DFT results

## the aqueous cleavage of the Si-O bond of Si(OSi(OH)3)2(OH)-OSi(OH)3 (a cluster model of SiO2) by H3PO4, 3 further explicit waters, etchant at 1 mol/L, associative path
LC-ωPBE-D3(BJ)/SMD//B3LYP-D4 results
remark: this method missed its lab check
Gibbs energy of the product complex relative to the separated reactants (25 °C): 21.7 kJ/mol

## SiH3SiHSiH3* on Mo3Si(110) (Si-terminated) with 8.9 Cl per nm² pre-adsorbed, 1.35 nm² surface supercell
rev-vdW-DF2 results
remark: the layer rearranges into a higher form than its reference, and a lower one may exist
net Bader charge on the adsorbate: 0.12 e
work function change on adsorption: -0.52 eV
highest harmonic wavenumber of the adsorbate: 2212 cm-1

## (100) surface of Si0.5Ge0.5 in the 2×1 reconstruction with one H at each end of every dimer, etch step (*Ge)(*Si)(*SiH)GeH + HF(g) → (*Ge)(*Si)GeHF + *SiH2 (HF breaking the Ge-Si dimer bond), reacting Ge with initial Ge–H 1.54 Å, Ge–Si 2.40 and 2.46 Å and Ge–Ge 2.44 Å, 2.46 Å bond cleaved, 1.22 nm² supercell
r²SCAN+rVV10 results
remark: one random arrangement of the alloy
zero-point correction to the activation barrier (from the adsorbed state): -0.07 eV
zero-point correction to the transition-state energy (relative to the separated reactants): -0.03 eV
zero-point correction to the adsorption energy before reaction: 0.05 eV
zero-point correction to the reaction energy (from the separated reactants to the product): 0.02 eV

## freestanding Hf0.5Zr0.5O2 membrane with (111) faces and 5 cation layers, derived from the centrosymmetric Pbcn polymorph, 1 HF adsorbed on each side of the slab per 48 Å² cell, Hf and Zr on alternating planes, indexed to a 4.9 × 5.7 × 5.2 Å bulk cell
PBEsol on r²SCAN+rVV10 geometries results
remark: not checked against measurements; the bare film is only metastable; it may have no barrier to the lower form; only metastable
energy change from the bare film (per HF taken up, negative if favorable): -2.344 eV